r2SCAN meta-GGA gives a Zn atom (bonded to 3 O; 3.43 Å from the defect) at interstitial H (charge -1; as H on metal; nearest metals In at 1.7 Å, Zn at 3.0 Å, Ga at 3.2 Å, Zn at 3.4 Å and Zn at 3.5 Å) in non-crystalline InGaZnO4 formed by cooling at 270 kelvin per picosecond (remark: not checked against measurements; a learned potential made the glass; usually not the lowest form at this charge; without the cell's charged background, about 0.2 eV higher per unit of positive charge; with the core hole its sign may differ) an initial-state contribution to the Zn 1s binding energy shift from the average over Zn atoms in the defect-free film of 0.26 eV and a defect-induced initial-state shift in the Zn 1s binding energy of the same atom of 0.06 eV.
transition-state theory on rev-vdW-DF2//r2SCAN+rVV10 predicts that the reaction RuO4 → RuO3* + O* at a full inhibitor layer of pivalic acid (bound by tBuCOOH → C5H9O2* + ½ H2; 3.4 per nm²), less one molecule per cell, on Cu(111) (clean surface) (1.48 nm² cell, gas at 10 Pa) (remark: not checked against measurements; the inhibitors move aside, over an unknown barrier; the product can fall back, so it assumes a further step that takes 1 s; with estimated vibrations) has a log₁₀ of the net reaction rate per surface site (s⁻¹) at 150 °C, side reactions ignored of -8.3, a log₁₀ of the net reaction rate per surface site (s⁻¹) at 250 °C, side reactions ignored of -6.6 and a log₁₀ of the net reaction rate per surface site (s⁻¹) at 350 °C, side reactions ignored of -5.4.
r2SCAN+rVV10//rev-vdW-DF2 gives CH3OH(a) → CH3(a) + OH(a) on the ruthenium (0001) surface (remark: not checked against measurements) a reaction energy with each species adsorbed separately of -1.12 eV.
HSE06 hybrid DFT predicts that F on O's site next to a vacancy of O in monoclinic HfO2 [P21/c] (charge -2, spin 1/2, on the O site with 4 Hf at a mean 2.20 Å and the O site with 3 Hf at a mean 2.08 Å, about C1 symmetry) has a spin population summed over all F atoms of 0.00 electrons, a spin population summed over all Hf atoms of 0.68 electrons and a spin population summed over all O atoms of 0.32 electrons.
harmonic transition-state theory on r2SCAN+rVV10//rev-vdW-DF2 gives the reaction Al(N(CH3)2)(EtCp)* → Al(EtCp)* + N(CH3)2* on Al-terminated RuAl(100) (remark: the same calculation in rev-vdW-DF2 missed its lab check on barriers) a log10 of the rate constant of the forward reaction in s⁻¹ at 200 °C of 1.2, a log10 of the rate constant of the forward reaction in s⁻¹ at 300 °C of 3.4, a log10 of the rate constant of the forward reaction in s⁻¹ at 400 °C of 5.0 and a log10 of the reverse rate coefficient in s⁻¹ per surface site at 300 °C, for unit coverages of the reacting species of 11.6.
r2SCAN meta-GGA predicts that Zr3Te [I-4] (r2SCAN structure) has an average Fermi velocity of 1.75 ×10⁵ m/s.
r2SCAN+rVV10 predicts that wurtzite GaN with 25% Sc on the cation sublattice, the Sc atoms filling neighboring basal planes in turn (stress-free, Ga36Sc12N48 cell, uniform polarization reversal through the layered hexagonal structure) has a V‡ per cation site of 23.02 Å³, a transition-state c/a ratio of 1.294 and a computed E_g (at the transition state) of 1.59 eV.
r2SCAN+rVV10 gives the ligand transfer F* + AlCl(CH3)2 → CH3* + AlFCl(CH3), which hands CH3 to a top Ga atom (originally bonded to 3 F and 2 O; already with 1 CH3 in place of as many F) on fluorinated β-Ga2O3(010), with 11.6 F per nm² (1.37 nm² cell) (remark: the surface is metastable, as it has a lower form) a carbon-gallium distance in the transition-state geometry, for the bond that forms of 2.04 angstrom, an aluminum-fluorine distance in the transition-state geometry, for the bond that forms of 1.75 angstrom, an Al-C separation at the saddle point (bond broken in the reaction) of 2.37 angstrom and a lower limit of the imaginary vibrational frequency at the transition state of 60 cm⁻¹.
PBE0-D3(BJ)/SMD//B3LYP-D4 gives the aqueous oxidation of the Si-H bond of Si(SiH3)(OH)2-H (a cluster model of silicon) by H2O2 (3 further explicit waters, etchant at 1 mol/L, multistep oxidation) (remark: this method missed its lab check) a ΔG_RC relative to isolated reactants (T = 25 °C) of 15.3 kJ mol⁻¹, a free energy of the adduct intermediate relative to the isolated reactants at 25 °C of 70.1 kJ mol⁻¹, a TS2 free energy relative to the sum of the isolated reactants (H-O forms as Si-H and O-O break with H transfer, T = 25 °C) of 99.7 kJ mol⁻¹ and a Gibbs free energy of the product complex relative to the separated reactants at 25 °C of -434.7 kJ mol⁻¹.
transition-state theory on rev-vdW-DF2//r2SCAN+rVV10 predicts that the reaction O-[C3H9Si]* + Si2Cl6 → O-Si(SiCl3)Cl2* + [C3H9Si]Cl at a full inhibitor layer of (dimethylamino)trimethylsilane (bound by SiMe3(NMe2) + H* → SiC3H9* + C2H7N; 2.8 per nm²) on amorphous SiO2 surface bearing 4.1 OH groups per nm² (1.45 nm² cell, gas at 10 Pa) (remark: not checked against measurements; an unconfirmed saddle; one patch of a glass that a learned potential made; the slab has a lower form; with estimated vibrations) has a log₁₀ of the net reaction rate per surface site (s⁻¹) at 250 °C, side reactions ignored of -18.7, a log₁₀ of the net reaction rate per surface site (s⁻¹) at 400 °C, side reactions ignored of -14.9 and a log₁₀ of the net reaction rate per surface site (s⁻¹) at 550 °C, side reactions ignored of -12.4.
r2SCAN ΔSCF gives the mean line of the regular Ti atoms inside the electrode in a stack of metal-insulator-metal stack of monoclinic (010) HfO2 with (001) TiN electrodes and an additional oxygen dose of 7.5 × 10¹⁴ atoms/cm² (remark: one small model of the interface) a Ti 2p3/2 XPS peak position in binding energy (E_F = 0, calibrated to one measured peak) of 455.15 eV.
r2SCAN+rVV10 predicts that the etch step (*Si)3SiF + HF(g) + NH3(g) → (*Si)2SiF2 + *SiH + NH3(g) (HF breaking the Si-Si back bond, with NH3 as the proton's relay) on Si(111) with every top Si atom bearing a single H (1.15 nm² cell) (remark: this method missed its lab check on barriers; a higher saddle may lie on the way; the saddle covers only a later part of the step) has an activation barrier relative to the adsorbed state of 1.42 eV and a saddle-point energy relative to the separated reactants of 0.46 eV.
B3LYP-D4/C-PCM predicts that the intermediate in the aqueous cleavage of the B-O bond of [B(OH)F2-OSiH3]⁻ (a cluster model of borosilicate glass) by HF2⁻ (3 further explicit waters, etchant at 1 mol/L, dissociative path; at this point: with the bond broken and nothing in its place) (remark: continuum solvation is poor at so high a charge) has an internuclear distance of the scissile B–O bond to the leaving group of 4.285 angstrom.
r2SCAN meta-GGA predicts that Ni substituting for Al at the Σ7 (321)[-111] symmetric tilt grain boundary in CsCl-type NiAl (3.26 solute atoms per nm²) has a shortest nickel-nickel distance of 2.38 angstrom, a smallest distance between an nickel atom and any aluminum atom of 2.41 angstrom, a Bader charge of the Ni solute of -0.75 e and a grain boundary expansion relative to the clean boundary, measured along the boundary normal of -0.15 angstrom.
PBEsol on rescaled r2SCAN geometries predicts that a freestanding 0.98-nm-diameter nanowire oriented along the [100] direction of cubic Rh [Fm-3m] (21 atoms per repeat, 300 K, current along the wire) (remark: not checked against measurements; functionals differ widely on its moments) has a ballistic conductance G with a rigid -0.2 eV shift of the Fermi level of 10.5 G₀, a ballistic conductance G with a rigid -0.1 eV shift of the Fermi level of 11.4 G₀, a ballistic conductance G with a rigid +0.1 eV shift of the Fermi level of 9.63 G₀ and a ballistic conductance G with a rigid +0.2 eV shift of the Fermi level of 9.93 G₀.
B3LYP-D4/C-PCM predicts that the transition state in the aqueous oxidation of the Si-Si bond of SiH-Si across the dimer of a nine-atom cage cut from Si(100) and capped with H (a cluster model of silicon) by peracetic acid (3 further explicit waters, etchant at 1 mol/L, one-step oxidation; at this point: 2 Si-O bonds form, Si-Si breaks, O-O breaks and 4 H transfers) has a Si-Si bond distance (bond to the leaving group) of 2.485 angstrom, an imaginary-mode frequency ν_i (magnitude) of 451 cm⁻¹, a length of the forming Si–O bond of 1.853 angstrom and an angle between the forming bond and the leaving-group bond of 70 °.